DFT results

With GGA-PBEsol, we obtain for ordered HgS₀.₅Se₀.₅ [Pmc2₁, No. 26] a heat of formation of -0.2 eV/atom.

With optB86b-vdW, we obtain for Al substituting for Fe in TiFeH2 [Cmmm] (25% Al) a DOS within ~0.4 eV of E_F of 0.562 states/eV per atom, a spin polarization ratio near the Fermi energy of 0.17 %, a net μ_spin per cell of 0.627 μB and a largest local magnetic moment (spin contribution) of 1.136 μB.

With DFT-LDA, we obtain for Cd2 S1 Te2 Zn1 [Imm2, No. 44] a unit-cell edge length a of 4.251 Å, a lattice parameter b of 4.315 Å, a lattice parameter c of 18.16 Å, a ρ_calc of 5.758 g/cc, a mean NN distance of 2.570 Å and a shortest nearest-neighbor distance of 2.399 Å.

With GGA-PBEsol, we obtain for C2 Hf3 N3 Si1 Zr3 [Cm, No. 8] a heat of formation of -1.3 eV/atom.

With PET-OMat-S (machine-learned potential), we obtain for MnFeAl2Sn2 [P-4m2] a C44 of 45.07 GPa.

Calculations on the neutral Ag self-interstitial in rock-salt silver(I) chloride (in the chlorine-rich limit, using a cell of 32 atoms) with GGA-PBE yield a defect formation enthalpy ΔH_f of 2.5 eV.

Calculations on zirconium monogermanide (ZrGe) [P6₃/mmc, No. 194] with GGA-PBE yield a unit-cell edge length a of 3.811 Å, a lattice parameter c of 6.847 Å, a ρ_calc of 6.318 g/cc, a mean NN distance of 2.788 Å and a shortest nearest-neighbor distance of 2.788 Å.

With r2SCAN meta-GGA, we obtain for As replacing S in marcasite iron(II) disulfide (1 in every 16 substituted) a net μ_spin per cell of 0.970 μB and a largest local magnetic moment (spin contribution) of 0.306 μB.

With MACE-MPA-0 (machine-learned potential), we obtain for a (100) slab of Hf1 O8 Si2 Th1 [I4̄m2, No. 119] (t_film = 10.3 Å) a surface energy per unit area of 0.7 J m-2.

With HSE06 hybrid DFT, we obtain for a neutral Te-on-Hg antisite defect (site 1 of 2) in Cd2 Hg3 S3 Te3 Zn1 [Cm, No. 8] (36 atoms/cell) a theoretical largest spacing between adjacent energy levels near the Fermi level of 0.609 eV, a theoretical occupied-unoccupied gap of 0.609 eV, a net μ_spin per cell of 0.000 μB and a largest local magnetic moment (spin contribution) of 0.000 μB.

With GGA-PBE, we obtain for palladium silicide (Pd₂Si) [P6̄2m, No. 189] a DOS within ~0.4 eV of E_F of 0.205 states/eV per atom.

With MS2, we obtain for the (100) surface of FeTeSe [Pmn21] (7.5 Å film) (remark: doubtful) a VBM depth below vacuum of 5.1 eV.